Simulation summary

| compound | symmetry | theory | mixing enthalpy with respect to P21/m SrClBr and P21/m CaClBr [meV/atom] |
|---|---|---|---|
| Br2CaCl2Sr | #2 | OFR2 | 3.853 |